Computed values

In$_2$ZnSc, (001)-cut slab, t$_{film}$ ≈ 7 Å, surface ∥ parent {0001}_hex, Hg replacing the outermost In; LDA (VWN); electronic density of states near the Fermi level (within about 0.2 eV): 0.579 states/eV per atom
WCr$_3$Ta$_4$N$_4$ (space group I4mm); PBEsol; compression modulus: 329 GPa
fergusonite NbLaO$_4$, gallium-for-niobium substitution, 1 of 4 replaced; LDA; cell spin magnetic moment: 2 μB; maximum spin magnetic moment on a single atom: 0.473 μB
V$_2$Nb$_4$TaN$_7$ (space group P-6m2); PBEsol; elastic stiffness constant C$_{33}$: 830.8 GPa; elastic stiffness constant C$_{44}$: 234.9 GPa; Poisson's ratio (Hill): 0.221
VTi$_2$HfSe$_8$, phosphorus-for-selenium substitution (next to 1 Hf and 2 Ti) in a sheet, 1 of 16 replaced; N12; electronic density of states near the Fermi level (within about 0.4 eV): 0.540 states/eV per atom; cell spin magnetic moment: 0.000 μB; maximum spin magnetic moment on a single atom: 0.000 μB
In4GeS3 (space group Pmmn), (100) surface, 5.5 Å film; r2SCAN; average nearest-neighbor distance: 2.639 angstrom; z$_{max}$ − z$_{min}$ of the slab's atomic positions: 4.700 angstrom; minimum atomic pair distance r$_{min}$: 2.566 angstrom
stannite SnZnAg$_2$S$_4$, germanium-for-tin substitution, 1 of 4 replaced; HSE06; lattice constant a: 5.476 angstrom; unit-cell parameter c: 12.20 angstrom; average nearest-neighbor distance at the 4-coordinate dopant site: 2.248 angstrom; relative change in volume per atom: -1.607 %
AlAuTi (space group I4mm), silicon-for-aluminum substitution, 1 of 9 replaced; SCAN (remark: doubtful: it includes the strain energy of another functional's geometry); substitution energy: 0.56 eV
Ti4SbN2S (space group P-6m2), (11-20) surface, 7.9 Å film; PBEsol; electronic density of states near the Fermi level (within about 0.2 eV): 0.591 states/eV per atom
CuNiLa$_2$Ge$_2$ (space group P-6m2), (11-20)-oriented surface, 6.2 Å thin film; LDA; WF: 3.65 eV
Pb6SnS7 (space group R-3); LDA; elastic stiffness constant C$_{33}$: 96.44 GPa; elastic stiffness constant C$_{44}$: 57.87 GPa; Poisson's ratio (Hill): 0.258
Fe$_2$P$_2$O$_7$ (space group P2$_1$/c), (010)-oriented surface, 4.9 Å thin film; PBEsol+DMFT; highest long-lived on-site d-electron moment in the paramagnetic (PM) phase: 3.897 μB; max. instantaneous d moment: 3.910 μB
EuCu2Si2 (space group I4/mmm); PBEsol+SOC; net magnetization: 1.32 μB/atom
Ba5Ca (space group Amm2), neutral Ba-on-Ca antisite, 36-atom cell; HSE06; electronic density of states near the Fermi level (within about 0.4 eV): 1.371 states/eV per atom
Ni$_6$Pt$_5$ (space group P1), neutral antisite platinum on the nickel sublattice (site 5 of 6), periodic cell with 33 atoms; PBEsol; average outward displacement of the defect's nearest neighbors: 0.038 angstrom; largest host-atom relaxation distance: 0.083 angstrom
La$_4$CaTe$_5$ (space group I4/mmm); PET-MAD-S 1.6 (machine-learned potential); average volume per atom: 33.5 Å3/atom
InTi$_5$ (space group Cmmm); PET-MAD-S 1.6 (machine-learned potential); compression modulus: 99 GPa
Au$_6$NiPd (space group I4/mmm); LDA; calculated band gap E$_g$: 0.00 eV
ZrHf$_3$Se$_5$Te$_3$ (space group Cm); rev-vdW-DF2; polycrystalline shear modulus in the Voigt-Reuss-Hill approximation: 20.42 GPa; Young's modulus (Voigt–Reuss–Hill average): 49.80 GPa; Poisson's ratio (Hill): 0.220
Ag$_6$Au$_2$Sb (space group Immm), (010)-oriented surface, 4.3 Å thin film; HISS; WF: 3.97 eV
TaSe$_3$ (space group P2$_1$/m), palladium-for-tantalum substitution (site 2 of 2), 1 of 8 replaced; r²SCAN+rVV10; electronic density of states near the Fermi level (within about 0.4 eV): 0.245 states/eV per atom
Ba2Sr8Mg (space group C2/m); r2SCAN; minimum atomic pair distance r$_{min}$: 3.853 angstrom
YAuCuIn, (110) film, about 10 Å thick; PBEsol; lattice constant a: 4.760 angstrom; lattice parameter b: 6.731 angstrom; average nearest-neighbor distance: 2.848 angstrom; thickness d from the bottommost to the topmost atom: 7.432 angstrom
Zn$_3$HgS$_4$ (space group R3m), neutral antisite mercury on the zinc sublattice (site 2 of 6), periodic cell with 48 atoms; HSE06; calculated largest energy gap near the Fermi level: 1.358 eV; calculated energy gap between occupied and unoccupied states: 1.358 eV
Sn$_3$Mg$_4$Ba$_2$Sb (space group P-4m2), germanium-for-antimony substitution, 1 of 4 replaced; BEEF-vdW (remark: doubtful); electronic density of states near the Fermi level (within about 0.4 eV): 0.268 states/eV per atom
NiRu$_4$ (space group Immm); HISS; electronic density of states near the Fermi level (within about 0.2 eV): 0.626 states/eV per atom
AgAu2InSb2 (space group P-4m2), Pb substituting for Ag, 1 in 4; HSE06 (remark: doubtful); substitution energy: 0.14 eV
CuAgAuPd (space group P4mm), zinc-for-gold substitution, 1 of 8 replaced; rMS-RPBEl; electronic density of states near the Fermi level (within about 0.4 eV): 0.347 states/eV per atom
PtHfSr (space group P4/nmm), (100)-oriented surface, 4.7 Å thin film; MS0; electronic density of states near the Fermi level (within about 0.2 eV): 0.815 states/eV per atom
WFe$_5$Si$_4$, (110)-cut slab, slab thickness of about 8 Å, indexed in the ordered cell, Fe atoms nearest the surface replaced with Cr; BEEF-vdW; electronic density of states near the Fermi level (within about 0.2 eV): 0.814 states/eV per atom; near-E$_F$ spin polarization: -3.41 %; maximum spin magnetic moment on a single atom: 2.014 μB
GeS$_2$ (space group I-42d), aluminum-for-germanium substitution, 25% Al substitution; r2SCAN; cell spin magnetic moment: 1 μB; maximum spin magnetic moment on a single atom: 0.106 μB
Mn$_2$Ti$_3$Zr (space group P4/mmm), iron-for-manganese substitution, 1 of 8 replaced; r2SCAN; lattice constant a: 3.005 angstrom; unit-cell parameter c: 10.24 angstrom; average nearest-neighbor distance at the 8-coordinate dopant site: 2.564 angstrom; relative change in volume per atom: -0.310 %